## Yb3TaO6 (C2/m)
r2SCAN results
5d orbital population per Yb atom (occupied states): 0.9
ytterbium 5d band centre (filled states only, Fermi level at zero): -5.97 eV
4f orbital population per Yb atom (occupied states): 13.6
ytterbium 4f band centre (filled states only, Fermi level at zero): -0.70 eV
5d orbital population per Ta atom (occupied states): 2.4
tantalum 5d band centre (filled states only, Fermi level at zero): -6.99 eV

## triclinic CsS3 (No. 2)
r2SCAN+rVV10 results
valence-band separation Ev1 − Ev2: 0.12 eV

## AgTcF6 (R-3)
r2SCAN results
magnetic moment at the Ag site: -0.20 μB
magnetic moment at the Tc site: 1.30 μB
magnetic moment at the F site: 0.04 μB

## monoclinic C6H18F4O2P2Si (No. 14)
r2SCAN+rVV10 results
1s orbital population per H atom (occupied states): 0.7
hydrogen 1s band centre (filled states only, valence band top at zero): -4.74 eV
3p orbital population per Si atom (occupied states): 0.7
silicon 3p band centre (filled states only, valence band top at zero): -4.89 eV
2p orbital population per C atom (occupied states): 3.6
carbon 2p band centre (filled states only, valence band top at zero): -3.21 eV

## tetragonal CaCoGa (No. 129)
r2SCAN results
DOS at EF: 0.47 per eV per atom

## Y2Pd2Ga3 (C2/m)
r2SCAN results
single-crystal elastic constant C44: 67.9 GPa
single-crystal elastic constant C55: 42.5 GPa
single-crystal elastic constant C66: 31.8 GPa
single-crystal elastic constant C15: 5.0 GPa
single-crystal elastic constant C25: -7.6 GPa
single-crystal elastic constant C35: 8.6 GPa

## triclinic PbIrCl6 (No. 2)
HSE06 results
theoretical min. direct gap: 1.07 eV

## orthorhombic BaIn (No. 63)
r2SCAN results
unscreened Drude plasma energy: 2.02 eV
smallest principal value of unscreened ħω_p: 1.91 eV
lowest plasmon frequency: 9.54 eV
solar absorptivity of the opaque material: 46 %
T_lum (film thickness 10 nm): 22 %
width of the photon-energy range with hyperbolic dispersion: 0.00 eV

## MnVTe4 (P2/m)
r2SCAN+rVV10 results
logarithmic volume derivative of the magnetic moment: 0.47
modulus of hydrostatic compression: 31.8 GPa

## triclinic Cs4FeO3 (No. 2)
r2SCAN+U+rVV10 results
average QTAIM charge of Cs: 0.76 e
average QTAIM charge of Fe: 1.13 e
average QTAIM charge of O: -1.39 e

## rhombohedral KLi2Au2As2 (No. 166)
r2SCAN results
mean Bader atomic volume of potassium: 21.9 Å3
mean Bader atomic volume of lithium: 3.6 Å3
mean Bader atomic volume of gold: 29.1 Å3
mean Bader atomic volume of arsenic: 29.8 Å3

## tetragonal V5CoPt4 (No. 123)
r2SCAN results
bulk modulus: 210 GPa